Calculated properties

crystal, system, method, remark, result
"cleavage of iodine from surface-bound SiBrI3, with SiBrI2 and I both staying adsorbed, on NbSi2(10-12) terminated by silicon", -, optB88-vdW//rev-vdW-DF2, the same calculation in rev-vdW-DF2 missed its lab check; it probably has a faster way to split, energy barrier for the surface reaction from the adsorbed initial state 0.01 eV; ETS − E(gas-phase reactant) -0.92 eV
zircon-type HfSiO4, "H_{i}–V_{O}, charge -1, C1 symmetry, local vibrational mode: the 2nd highest of 2", r2SCAN, may lie within the host's longitudinal optical band, fractional contribution of the defect's hydrogen atom to the kinetic energy of the mode 0.77; fractional contribution to the kinetic energy of the mode from one oxygen atom located 2.17 Å from the defect hydrogen 0.11; vibration angle of the defect's H atom with respect to the c-axis 33 deg
solution reaction HF + Ti(OH)3(OSi(OH)3) → Si(OH)4 + TiF(OH)3 (solvent: water), "undissociated molecules at 1 mol/L in pure water, no explicit solvent", LC-ωPBE-D3(BJ)/SMD//B3LYP-D4, checked against only a few measurements; the continuum hydrates HF too weakly, change in Gibbs energy on reaction at 25 °C -46.6 kJ mol⁻¹
"free-standing ZrO2 slab (parent phase: tetragonal P42/nmc, orientation: (100), cation layers: 8)", "indexed on a 3.6 × 3.6 × 5.2 Å cell, with 3 H2O taken up on each face per 37 Å² cell", LDA on r2SCAN+rVV10 geometries, not checked against measurements, energy measured from the monoclinic (P21/c) bulk and a reservoir of free H2O at 0 K -80.6 meV per cation; ΔE_bulk of the parent phase relative to the m-phase (P21/c) 54.7 meV per cation